{"formula": "Ti at a (10-12)[1-210] STGB in hcp Ru", "case": "number of solute atoms per unit GB area = 1.46 nm⁻²", "xc": "r²SCAN", "remark": "this method missed its lab check", "strongest-binding-site segregation energy, relative to the most stable site in bulk Ru (negative if bound) [eV]": -0.38}
{"formula": "isolated neutral Cu–Cd diatomic system", "case": "lowest-lying electronic state obtained", "xc": "scalar-relativistic r2SCAN", "energy of the HOMO with the atoms 1.3 Å apart [eV]": -3.68, "energy of the HOMO with the atoms 1.4 Å apart [eV]": -3.78, "energy of the HOMO with the atoms 1.5 Å apart [eV]": -3.87, "energy of the HOMO with the atoms 1.6 Å apart [eV]": -3.95, "energy of the HOMO with the atoms 1.8 Å apart [eV]": -4.11, "energy of the HOMO with the atoms 2 Å apart [eV]": -4.23}
{"formula": "a free-standing (110) film of 11 cation layers cut from zinc blende (F-43m) GaN", "case": "indexed on a 4.5 × 4.5 × 4.5 Å cell, bare", "xc": "r2SCAN+rVV10", "remark": "not checked against measurements", "average bond length d_avg of surface N coordinated to 3 metal atoms [angstrom]": 1.88, "average Bader charge on surface N atoms bonded to 3 cations [e]": -1.52}
{"formula": "wurtzite AlN with Zn on 8.33% of the cation sites and Sn on 8.33% of the cation sites", "case": "stress-free, one quasi-random Al40Zn4Sn4N48 cell", "xc": "LDA", "remark": "the same calculation in r2SCAN+rVV10 missed its lab check", "basal-plane high-frequency permittivity ε_∞,11, 3 ∥ c": 4.87, "ε_∞ parallel to c": 5.18}
{"formula": "Pca2₁ ZrO₂ with Ce on 12.5% of the cation sites, clustered on neighbouring sites", "case": "Zr₂₈Ce₄O₆₄ cell relaxed to zero stress, P reversal in 32 f.u., lowest-energy path obtained with no constraints imposed", "xc": "HSE06 on r2SCAN+rVV10 geometries", "computed bandgap (at the transition state) [eV]": 4.00}
{"formula": "HfZrO4", "sg": "Pc", "case": "Ti on Hf's site, polar orthorhombic phase, Hf and Zr in alternate (001) planes, charge -2, spin 1, about C1 symmetry, nucleus: O with 1 Zr at 2.03 Å, 1 Hf at 2.06 Å and 1 Ti at 2.15 Å, 2.15 Å from the atom with the most spin", "xc": "DD-PBE0 on HSE06 geometries", "isotropic hyperfine interaction with the oxygen-17 nucleus [MHz]": 3.44, "¹⁷O anisotropic hfi parameter (A∥ − a)/2 [MHz]": 0.26, "¹⁷O quadrupole coupling constant [MHz]": 1.10, "site spin magnetisation (Voronoi-cell integration) [electrons]": 0.031}
{"formula": "outward diffusion of C at the Rh(110) surface", "case": "1.6 C atoms/nm², from its most stable site 2.15 to 4.3 Å deep to that up to 2.15 Å deep", "xc": "RPBE + harmonic transition-state theory on rescaled rev-vdW-DF2 geometries and vibrations", "rate constant at 200 °C expressed as log₁₀(k/s⁻¹)": -2.9, "rate constant at 300 °C expressed as log₁₀(k/s⁻¹)": -0.1, "rate constant at 400 °C expressed as log₁₀(k/s⁻¹)": 1.8}
{"formula": "the reaction NH3* → NH2* + H* on Mo(110) precovered with 8.0 O per nm²", "case": "1.12 nm² cell", "xc": "harmonic transition-state theory on r2SCAN+rVV10//rev-vdW-DF2", "remark": "the same calculation in rev-vdW-DF2 missed its lab check on clean surfaces' barriers", "log10 of the rate constant of the forward reaction in s⁻¹ at 200 °C": 3.7, "log10 of the rate constant of the forward reaction in s⁻¹ at 300 °C": 5.2, "log10 of the rate constant of the forward reaction in s⁻¹ at 400 °C": 6.3, "log10 of the site-normalized backward rate constant in s⁻¹ at unit coverages, 300 °C": 1.1}
{"formula": "an adatom of O on free-standing monolayer 2H-MoSe2", "xc": "HSE", "stable defect charge q (E_F = midgap) [e]": 0.00, "sole stable charge state [e]": 0.00}
{"formula": "the reaction cyclo[CH(SiH3)CHCHCHCH]* → (Cp)* + SiH3* on Co/Si-terminated CoSi(100)", "xc": "RPBE//rev-vdW-DF2", "remark": "not checked against measurements", "reaction energy for separately adsorbed reactants and products [eV]": -0.24}
{"formula": "4H-SiC", "case": "oxygen-oxygen pair (Oᵢ–O_{C}), 4H polytype, charge +1, spin 1/2, on the hexagonal site of C, about Cs symmetry, nucleus: O with 1 C at 1.43 Å and 1 Si at 1.59 Å, part of the defect, 2.39 Å from the atom with the most spin", "xc": "DD-PBE0 on HSE06 geometries", "remark": "this charge is never the stable one", "isotropic hyperfine interaction with the oxygen-17 nucleus [MHz]": -32.0, "¹⁷O anisotropic hfi parameter (A∥ − a)/2 [MHz]": -3.35, "¹⁷O quadrupole coupling constant [MHz]": -8.22, "site spin magnetisation (Voronoi-cell integration) [electrons]": 0.029}
{"formula": "amorphous In-Ga oxide (In:Ga = 2:1)", "case": "In atom (bonded to 6 O; 3.55 Å from the defect) at an O vacancy (charge 0; the missing O was bonded to 2 In and 1 Ga; nearest metals In at 1.5 Å, In at 1.8 Å, Ga at 1.9 Å, Ga at 3.5 Å and In at 3.6 Å)", "xc": "r²SCAN", "remark": "such values missed their lab check, which had only other elements; a learned potential made the glass", "quadrupole coupling constant C_Q of ¹¹⁵In [MHz]": -188, "quadrupole asymmetry parameter η": 0.78}
{"formula": "rhombohedral Y₂Rh₃Ge", "sg": "R-3m", "xc": "r2SCAN+SOC + Boltzmann transport", "remark": "the same calculation in r2SCAN missed its lab check", "a-axis phonon-limited resistivity at 373 K [μΩ cm]": 52.9, "phonon-limited electrical resistivity along c at 373 K [μΩ cm]": 21.2, "direction-averaged phonon-limited resistivity at 373 K [μΩ cm]": 35.3}
{"formula": "SiO₂ in a low-density amorphous state", "case": "one Ar atom, at one supercell's bottleneck, ringed by 8 Si and 8 O atoms and centred 2.36 Å from the nearest atom of the empty host, with a closest Ar–O contact of 2.73 Å", "xc": "r2SCAN on r2SCAN+rVV10 geometries", "remark": "not checked against measurements; the glass is a bond-switching model", "bottleneck energy of the easiest permeation path through the glass, relative to the permeant in vacuum [eV]": 0.88, "activation energy for diffusion, from the most stable site to the top of the easiest path through the glass [eV]": 0.94}
{"formula": "amorphous In-Ga oxide (In:Ga = 1:1)", "case": "O atom (neighbours Ga at 1.86 Å (which has 4 O), Ga at 1.90 Å (4 O), Ga at 1.92 Å (4 O); 2.61 Å from the defect) at an O vacancy (charge 0; the missing O was bonded to 2 In and 1 Ga; nearest metals In at 1.6 Å, In at 1.8 Å, Ga at 2.2 Å, Ga at 3.6 Å and Ga at 3.7 Å), 1 eV broadening, energy scale calibrated to ZnO's measured peak", "xc": "r2SCAN with half a core hole", "remark": "such values missed their lab check; a learned potential made the glass", "E_onset (O K-edge, σ = 0.25 Mb) [eV]": 533.45, "normalized first moment of the O K-edge XAS spectrum over 528–548 eV [eV]": 538.99, "E_peak (O K-edge XAS, peak 1 of 2) [eV]": 537.5, "O K-edge XAS peak position (peak 2 of 2) [eV]": 543.1}
{"formula": "adsorbate-free Cu(111)", "case": "C atom (bonded to 3 H and C) of intact adsorbed BuNH2, θ = 1.14 nm⁻²", "xc": "r2SCAN on r2SCAN+rVV10 geometries", "ground-state q_Bader(C) [e]": 0.02}
{"formula": "Ga-doped wurtzite Al₀.₈₃Sc₀.₁₇N with Ga on 33.3% of cation sites", "case": "cell and ions relaxed to zero stress, single Al₂₄Ga₁₆Sc₈N₄₈ SQS cell", "xc": "GGA-PBEsol", "unit-cell parameter a [angstrom]": 3.203, "lattice constant c [angstrom]": 5.095}
{"formula": "the gas-phase dissociative electron attachment e⁻ + HOCl → ClO + H⁻", "xc": "B2GP-PLYP-D3(BJ)//ωB97X-D3(BJ)", "remark": "not checked against measurements", "thermochemical threshold at 0 K [eV]": 3.44}
{"formula": "an isolated pair of neutral K and Se atoms", "case": "lowest electronic state found, relative to the separate atoms", "xc": "scalar-relativistic Hartree-Fock", "remark": "not checked against measurements", "pair interaction energy at an interatomic distance of 0.2 Å [eV]": 11818.1, "pair interaction energy at an interatomic distance of 0.25 Å [eV]": 7216.1, "pair interaction energy at an interatomic distance of 0.3 Å [eV]": 4689.1, "pair interaction energy at an interatomic distance of 0.35 Å [eV]": 3225.9, "pair interaction energy at an interatomic distance of 0.4 Å [eV]": 2326.0, "pair interaction energy at an interatomic distance of 0.45 Å [eV]": 1696.2}
{"formula": "the gas-phase dissociation CoOF2 → CoF2 + O", "xc": "B2GP-PLYP-D3(BJ)//ωB97X-D3(BJ)", "remark": "not checked against measurements", "bond strength (BDE, 0 K) [eV]": 2.42}
{"formula": "gas-phase reaction Hf(CH3O)3Cp + cyclo[OSiH2OSiH2OSiH2] → Hf(OSiH2OSiH2OSiH2OCH3)(CH3O)2Cp", "case": "second reactant: a molecular model of a siloxane ring of three Si; surface modeled: silica", "xc": "ωB97M-V//ωB97X-D3(BJ)", "remark": "not checked against measurements; the new group bends back onto the metal, which a surface may not allow; a species has a lower, rearranged form; the bond is only partly broken in the product", "enthalpy change from reactants to products at 298 K [kJ mol⁻¹]": -63.4, "ΔG_rxn (100 °C, 1 bar) [kJ mol⁻¹]": 11.0, "ΔG_rxn (200 °C, 1 bar) [kJ mol⁻¹]": 30.6, "ΔG_rxn (300 °C, 1 bar) [kJ mol⁻¹]": 49.9, "ΔG_rxn (400 °C, 1 bar) [kJ mol⁻¹]": 68.9}
{"formula": "gas-phase dissociation RuMe(CO)2 → Ru(CO)2 + CH3", "xc": "B2GP-PLYP-D3(BJ)//ωB97X-D3(BJ)", "remark": "not checked against measurements", "bond strength (BDE, 0 K) [eV]": 1.97}
{"formula": "4-cation-layer rutile (P42/mnm) TiO₂(110) slab in vacuum", "case": "ε_∥ = -2% (biaxial), no surface passivation", "xc": "r2SCAN+rVV10", "remark": "not checked against measurements", "cation layer 1 effective coordination number (layers numbered from the surface, mean of top and bottom)": 5.0, "cation layer 2 effective coordination number (layers numbered from the surface, mean of top and bottom)": 5.4}
{"formula": "Ge(110) slab with H atoms on the remaining surface sites", "case": "band of the umbrella of SiH3 bonded to Ge (one mode per cell) at the reacting site before the step SiH3* → SiH* + H2(g) (at two bonded surface atoms (Ge-SiH3 and Ge-H)), 1.4 nm² surface cell", "xc": "r2SCAN+rVV10", "remark": "not checked against measurements; this method's intensities are noisy on Si and Ge, and weak ones by twofold or more", "IR intensity per cell with the field normal to the surface [km/mol]": 110}
{"formula": "hydroxylated monoclinic HfO₂(-111) slab carrying 2.3 bridging and 2.3 terminal OH groups per square nanometer", "case": "band of the O-H stretch of hydrogen-bonded OH bonded to two Hf (one mode per cell) at the reacting site after the step O-H* + SiMe3Cl → O-SiMe3* + HCl, 1.3 nm² surface cell", "xc": "r2SCAN+rVV10", "remark": "the product may have lower forms", "d_avg of the bonds involved in the stretching mode [angstrom]": 0.980, "Cartesian force constant of the bonded pair projected onto the bond axis [eV/Å²]": 41.2, "hydrogen-bonded H···O separation [angstrom]": 1.96}
{"formula": "hexagonal AlN", "sg": "P6₃mc", "case": "Ge substituting for Al at a prismatic stacking fault (PSF) on (11-20), shift vector 1/2[1-101], supercell charge +1", "xc": "r²SCAN", "Bader charge of Ge at the site nearest the fault plane [e]": 2.03, "d_min(Ge–X) at the site nearest the fault plane, X = any neighboring atom [angstrom]": 1.85, "Q_Bader(Ge), far from the fault [e]": 2.08, "nearest-neighbor distance of Ge far from the fault [angstrom]": 1.871}
{"formula": "amorphous 2:2:1 indium-gallium-zinc oxide", "case": "Zn atom (bonded to 4 O; 2.50 Å from the defect) at interstitial H (charge +1; as a hydroxyl; nearest metals Ga at 2.3 Å, Zn at 2.5 Å, Zn at 2.9 Å, In at 3.0 Å and In at 3.1 Å)", "xc": "HSE06 on r2SCAN geometries", "remark": "such values missed their lab check; a learned potential made the glass; the sign means little, as η is near 1", "⁶⁷Zn NQCC (C_Q) [MHz]": 12.8}
{"formula": "gallium dangling bond back-bonded to three nitrogen atoms near the interface of SiO₂ on polar GaN faces", "case": "0.7 Å into the GaN from interface 1, the Ga face, (0001), of GaN against SiO2, total charge 0, reaction: Ga-H + H2O → Ga-OH + H2", "xc": "r²SCAN", "remark": "one path at one site in one model; an end point may not be fully relaxed; the path dips below its end; not checked against measurements", "total-energy change from initial to final state [eV]": 2.18}
{"formula": "chain-C6 adsorbed on Ni/Si-terminated NiSi(111)", "case": "chain-C6: a chain of bare carbon atoms", "xc": "RPBE//rev-vdW-DF2", "remark": "the same calculation in rev-vdW-DF2 missed its lab check; the surface itself rearranges", "ΔE_form (ref. CH₄(g) and H₂(g)) [eV]": 13.23}
{"formula": "breakup of surface-bound TaNCl₃ into surface-bound TaCl₃ and N fragments on (10-11)-oriented, N-terminated epsilon-phase TaN", "xc": "harmonic transition-state theory on RPBE//rev-vdW-DF2", "remark": "the saddle is mainly another motion than the bond's breaking", "log10 of the rate constant of the forward reaction in s⁻¹ at 200 °C": -6.1, "log10 of the rate constant of the forward reaction in s⁻¹ at 300 °C": -2.9, "log10 of the rate constant of the forward reaction in s⁻¹ at 400 °C": -0.6, "log10 of the site-normalized backward rate constant in s⁻¹ at unit coverages, 300 °C": 4.8}
{"formula": "reaction AlCpCl2* → AlCl2* + (Cp)* on Al/Sc-terminated Al3Sc(111)", "xc": "rev-vdW-DF2", "remark": "this method missed its lab check; the surface itself rearranges; no saddle, as the path falls straight to the products", "energy barrier of the proposed pathway from the adsorbed reactant [eV]": 0.07, "apparent activation energy along the proposed path, relative to the reactant in the gas phase [eV]": -1.87}
{"formula": "a-InGaZnO₄ (cooling rate 270 K/ps)", "case": "Ga atom (bonded to 4 O; 2.28 Å from the defect) at interstitial H (charge -1; as H on metal; nearest metals Ga at 1.6 Å, Ga at 2.3 Å, In at 2.5 Å, Ga at 3.0 Å and Ga at 3.2 Å)", "xc": "r²SCAN", "remark": "not checked against measurements; a learned potential made the glass; usually not the lowest form at this charge; without the cell's charged background, about 0.2 eV higher per unit of positive charge; with the core hole its sign may differ", "Ga 1s XPS binding energy shift (initial-state approximation) referenced to the mean of all Ga sites in the defect-free film [eV]": 0.41, "Ga 1s binding energy shift in the initial-state approximation, relative to the same atom without the defect [eV]": 0.10}